## Ba<sub>2</sub>CeWO<sub>6</sub> in R-3
r2SCAN+U results
maximum local magnetic moment: 0.94 Bohr magnetons
magnetization: 0.15 T
ferromagnetic stabilization energy relative to the lowest competing magnetic order: 4 meV per magnetic atom

## GdNi<sub>4</sub>Sn in F-43m
r2SCAN results
maximum local magnetic moment: 7.03 Bohr magnetons
magnetization: 0.00 T
magnitude of the spin polarisation P at the Fermi energy: 0.0 %
ferromagnetic stabilization energy relative to the lowest competing magnetic order: -2 meV per magnetic atom